r2SCAN+rVV10//rev-vdW-DF2 predicts that CH2(ads) → CH(ads) + H(ads) on the Ru(10-11) surface (remark: the same calculation in rev-vdW-DF2 missed its lab check) has a barrier height from the adsorbed reactant to the transition state of 0.10 eV.